{"formula": "Cs2VOF5(100) slab", "sg": "No. 107", "case": "t_film = 12.4 Å", "xc": "optPBE-vdW", "calculated direct band gap [eV]": 2.634}